a perovskite cell of 8 CaTiO₃ units with co-substitution of 1 Ca by Na and 1 Ti by Ta (one SQS realization, zero-stress geometry, s.g. P1, a ≤ b ≤ c in pseudocubic notation) was studied in PBEsol on r2SCAN+rVV10 geometries (remark: not checked against measurements), where its site-averaged aa component of the Ti Born effective charge tensor equals 6.89 e, its average Born effective charge of Ti along the b axis equals 6.81 e, its Born effective charge along c averaged over all Ti ions equals 6.64 e, its site-averaged aa component of the Ta Born effective charge tensor equals 7.75 e, its average Born effective charge of Ta along the b axis equals 7.58 e and its Born effective charge along c averaged over all Ta ions equals 7.75 e. Within PBEsol on r2SCAN+rVV10 geometries, Ruddlesden-Popper Sr₄Ti₃O₁₀ with 1 Sr replaced by Ba per 2 formula units (stress-free, space group Amm2, the ideal Ruddlesden-Popper cell's axes a ≤ b) (remark: not checked against measurements) is found to have a site-averaged aa component of the Ti Born effective charge tensor of 7.14 e, an average Born effective charge of Ti along the b axis of 7.14 e, a Born effective charge along c averaged over all Ti ions of 6.17 e, a site-averaged aa component of the O Born effective charge tensor of -3.14 e, an average Born effective charge of O along the b axis of -3.14 e and a Born effective charge along c averaged over all O ions of -2.93 e.